Relaxed structures from a DFT study of the reaction SiH2I2* → SiH2I* + I* on Si-terminated Mo3Si(110) precovered with 3.7 N(CH3)2 per nm²

They can include metastable forms and reference structures, such as a clean host or a free molecule. Learned potentials proposed many of the starting structures, and made any amorphous part.

A slab (C10H30Mo48N5Si24), relaxed in rev-vdW-DF2 with the first 32 atoms held:
117
Lattice="11.9807 0 0 -3.9936 11.2955 0 0 0 22.5" pbc="T T F"
Si 5.99 0 6
Si 9.984 1.412 6
Si 1.997 2.824 6
Si 5.99 4.236 6
Si -1.997 5.648 6
Si 1.997 7.06 6
Si 5.99 8.472 6
Si -1.997 9.884 6
Mo 0.499 0.706 6.865
Mo 3.494 0.706 6.865
Mo -0.499 3.53 6.865
Mo 8.486 3.53 6.865
Mo 4.493 6.354 6.865
Mo 7.488 6.354 6.865
Mo 0.499 9.178 6.865
Mo 3.494 9.178 6.865
Mo 7.987 0.706 7.729
Mo 5.99 2.118 7.729
Mo 3.994 3.53 7.729
Mo 1.997 4.942 7.729
Mo 0 6.354 7.729
Mo -1.997 7.766 7.729
Mo 7.987 9.178 7.729
Mo 5.99 10.589 7.729
Mo 1.498 2.118 8.594
Mo 10.483 2.118 8.594
Mo 6.489 4.942 8.594
Mo 9.485 4.942 8.594
Mo 2.496 7.766 8.594
Mo 5.491 7.766 8.594
Mo -1.498 10.589 8.594
Mo 1.498 10.589 8.594
Si 3.976 1.407 9.436
Si 7.987 2.83 9.449
Si -0.006 4.231 9.446
Si 3.998 5.658 9.428
Si 0.008 8.478 9.426
Si 3.984 9.879 9.422
Si -0.001 0.005 9.464
Si 7.997 7.051 9.454
Mo 9.449 0.621 10.319
Mo 6.529 0.778 10.323
Mo 5.425 3.452 10.312
Mo 2.541 3.625 10.322
Mo 1.445 6.257 10.306
Mo -1.433 6.421 10.332
Mo -2.542 9.146 10.331
Mo 6.537 9.229 10.322
Mo 0.002 2.133 11.141
Mo 5.98 6.345 11.13
Mo 3.995 7.754 11.133
Mo 1.986 9.184 11.126
Mo 0.003 10.611 11.146
Mo 2.002 0.711 11.169
Mo 9.982 3.527 11.154
Mo 7.986 4.939 11.178
Mo -0.431 7.917 11.993
Mo 4.411 10.444 11.982
Mo 4.461 2.054 12.085
Mo 7.524 2.153 12.054
Mo 3.542 5.022 12.11
Mo 8.48 7.767 12.059
Mo 7.525 10.62 12.115
Mo 0.405 4.847 12.162
Si 1.94 6.987 12.643
Si 9.918 1.363 12.716
Si 2.043 2.914 12.685
Si 5.941 4.165 12.691
Si -2.002 5.743 12.73
Si 6.031 -0.001 12.82
Si 6.016 8.474 12.827
Si -2.023 9.906 12.889
N 10.703 0.472 14.122
N -0.918 5.284 14.155
H 0.437 1.694 14.312
H 10.366 3.302 14.331
H 3.757 0.449 14.384
H 7.834 7.089 14.534
H -0.378 7.31 14.534
N 5.883 7.881 14.492
H 1.622 8.919 14.47
H 4.917 10.689 14.527
N -1.668 10.215 14.605
N 2.198 10.938 14.555
H 3.887 8.458 14.662
C -0.204 1.052 14.931
H 6.558 5.905 14.898
H 7.018 1.533 14.982
C -1.285 4.124 14.977
C 6.858 6.969 15.039
C 5.814 11.06 15.049
C 2.974 0.127 15.088
C -0.49 6.353 15.07
H 4.18 6.754 15.085
C 4.601 7.783 15.147
H 2.282 0.98 15.213
H -2.669 8.48 15.217
C 1.752 9.723 15.21
H 0.395 0.239 15.353
C 6.519 0.697 15.499
H 0.486 6.098 15.518
H 6.332 10.193 15.49
H -0.412 3.804 15.566
H 9.873 4.379 15.672
C -2.198 9.369 15.656
H 0.792 9.853 15.736
H 11.363 1.644 15.767
H 9.483 0.451 15.852
H -1.236 6.489 15.875
H 5.619 1.102 16.002
H 2.493 9.401 15.964
H 7.001 7.147 16.123
H -0.555 11.239 16.07
H 4.681 8.052 16.22
H 7.195 0.312 16.284
H -1.394 9.036 16.342
H -2.961 9.882 16.277
